rhombohedral Ga₂SnI₆ in R3
functional: r2SCAN+rVV10
theoretical energy gap: 2.2 eV

hexagonal Ca₃CuGa₃Si₂ in P6̄2m
functional: r2SCAN
theoretical energy gap: 0.0 eV

monoclinic Fr₃Al₂As₃ in P2₁/m
functional: r2SCAN+rVV10
theoretical energy gap: 1.5 eV

Rb2SrNpO4 in P2/m
functional: r2SCAN+U
theoretical energy gap: 2.0 eV

NaGdCu6O8 in Pm-3
functional: HSE06
theoretical energy gap: 2.3 eV

orthorhombic lanthanum dititanate in Cmc2₁
functional: GW (G0W0 from r2SCAN)
theoretical energy gap: 4.8 eV
measured: La2Ti2O7 (P21): optical gap = 4.0 eV

orthorhombic Au₂GeS₃ in Cmc2₁
functional: r2SCAN+rVV10
theoretical energy gap: 1.0 eV

Ca2LaSbO6 in P21/c
functional: HSE06
theoretical energy gap: 5.3 eV

rhombohedral NaLi₂NpBr₆ in R3
functional: HSE06
theoretical energy gap: 3.8 eV

Y2ScCSb in P4/mmm
functional: r2SCAN
theoretical energy gap: 0.0 eV

cubic NaTl₂AsF₆ in Fm3̄m
functional: HSE06
theoretical energy gap: 4.9 eV

orthorhombic BaCaZnS₃ in Cmcm
functional: HSE06
theoretical energy gap: 3.1 eV

hexagonal ErAuIn in P6̄2m
functional: r2SCAN
remark: 4f levels left out
theoretical energy gap: 0.0 eV

trigonal MnGeTeO₆ in P3̄1c
functional: HSE06
theoretical energy gap: 3.4 eV

Ni6GeTe2 in I4mm
functional: HSE06
theoretical energy gap: 0.0 eV

trigonal RbAgNiCl₆ in P312
functional: HSE06
theoretical energy gap: 1.4 eV

Cu2MnAlSe4 in I-4
functional: HSE06
theoretical energy gap: 0.0 eV

Ba2MoN3 in P-1
functional: r2SCAN
theoretical energy gap: 0.8 eV

YNiPuO6 in P-31c
functional: r2SCAN+U
theoretical energy gap: 1.7 eV

monoclinic potassium pentaselenide in C2/m
functional: r2SCAN+rVV10
theoretical energy gap: 0.9 eV

orthorhombic thallium(I) tetrafluoroborate in Pnma
functional: HSE06
theoretical energy gap: 6.9 eV

rhombohedral Pa₄CmO₁₀ in R3̄m
functional: HSE06
theoretical energy gap: 0.0 eV

half-Heusler NbIrSn
functional: HSE06
theoretical energy gap: 1.3 eV

monoclinic Cs₃GaTe₃ in C2/m
functional: HSE06
theoretical energy gap: 2.4 eV

trigonal BaInGaF₆ in P3m1
functional: HSE06
theoretical energy gap: 4.8 eV

Y2P4O13 in C2221
functional: HSE06
theoretical energy gap: 7.6 eV

trigonal RbBiSnBr₆ in P312
functional: HSE06
theoretical energy gap: 3.1 eV

Cs2PtI4 in I4/mmm
functional: r2SCAN+rVV10
theoretical energy gap: 1.7 eV

triclinic TlMo(AsO₄)₂ in P1̄
functional: HSE06
theoretical energy gap: 1.6 eV

orthorhombic SrAu₁₀In₂ in Fmmm
functional: r2SCAN
theoretical energy gap: 0.0 eV

triclinic C₂₄H₃₂N₆O₂S₄ in P1̄
functional: HSE06
theoretical energy gap: 2.7 eV

orthorhombic cobalt(III) phosphate in C222₁
functional: HSE06
theoretical energy gap: 3.0 eV